formula & symmetry & theory & ε_elec from r2SCAN \\
\hline
Cu2CdO4 & I41/a & DFT-r2SCAN & 9.68 \\
CdGaON & Pca2_1 & DFT-r2SCAN & 5.70 \\
Be3ZnPo4 & P-43m & DFT-r2SCAN & 8.99 \\
AlSbSiO6 & P4_2nm & DFT-r2SCAN & 3.57 \\
Sr3PbSe3S & Pm-3m & DFT-r2SCAN & 7.21 \\
Al2WO6 & P4_2/mnm & DFT-r2SCAN & 4.49 \\
Li5TlO4 & Pmmn & DFT-r2SCAN & 3.53 \\
AlGeSe & R-3m & DFT-r2SCAN & 7.72 \\
Rb2Y3BO4N2 & R-3m & DFT-r2SCAN & 3.68 \\
NaSbSe2 & Fd-3m & DFT-r2SCAN & 10.68 \\
Pb2BeSi2O7 & P-421m & DFT-r2SCAN & 3.83 \\
Si2AsH4 & Fddd & DFT-r2SCAN & 2.29 \\
BeScAlO4 & Pnma & DFT-r2SCAN & 3.50 \\
Na2Lu4Si9ON16 & Cm & DFT-r2SCAN & 4.30 \\
Be3TeSe2 & P3m1 & DFT-r2SCAN & 6.09 \\
K2ZnZrSe3S & Cm & DFT-r2SCAN & 5.98 \\
Mg2Hg8SeS9 & C2 & DFT-r2SCAN & 7.66 \\
LiCu2Cd2In3Se8 & Pmm2 & DFT-r2SCAN & 8.25 \\
BeGeAs2 & Pna2_1 & DFT-r2SCAN & 10.80 \\
Mg5PtV12O36 & P-1 & DFT-r2SCAN & 5.42 \\
Al2TeS4 & I4/m & DFT-r2SCAN & 6.21 \\
Na3LiO2 & Ibam & DFT-r2SCAN & 2.81 \\
Na3Al2V3O12 & Ia-3d & DFT-r2SCAN & 3.51 \\
ZrTiSn2O6 & R3 & DFT-r2SCAN & 4.81 \\
BaBeTe2 & I4/mcm & DFT-r2SCAN & 7.45 \\
Na4CuSc2In3ZrS12 & P2/m & DFT-r2SCAN & 6.24 \\
AgMg2InO4 & P-3m1 & DFT-r2SCAN & 4.04 \\
LiMgGeO2(BO3) & Pbam & DFT-r2SCAN & 3.17 \\
In7As5Te3 & R3m & DFT-r2SCAN & 11.48 \\
BaAgSF & P4/nmm & DFT-r2SCAN & 4.73 \\
InCrNbO7 & R-3 & DFT-r2SCAN & 4.23 \\
Li3Cu(C6H4O3N)4·4H2O & P1 & DFT-r2SCAN & 2.99 \\